We ran HSE06+BSE on HgTe (space group P3221) (-1.2% uniaxial strain along [0001]) and found that its 50th-percentile optical transition energy is 3.047 eV. When MgTe (space group F-43m) (-1.5% uniaxial strain along [111]) is calculated with TASK, the 50th-percentile optical transition energy is 7.179 eV.